| Formula | Space group | System | Method | Remark | Formation enthalpy [eV] |
|---|---|---|---|---|---|
| MgLi2I4 | #65 | neutral missing Li atom, 42-atom supercell, referenced to the pure elements | HSE06 | doubtful: it includes the strain energy of another functional's geometry | 3.80 |